Calculated properties

[DFT (r2SCAN)] an extra Ir atom in amorphous SiO2 of ordinary density, built by bond switching, charge +2, mean over cells' lowest sites (remark: this method missed its lab check; the glass is a bond-switching model): distance from Ir to its nearest neighbor = 2.06 angstrom
[DFT (r2SCAN)] extra Ir atom in organosilicate glass (SiCOH) with one methyl group to each Si, charge +1, mean over cells' lowest sites (remark: this method missed its lab check; the glass is a bond-switching model): distance from Ir to its nearest neighbor = 1.58 angstrom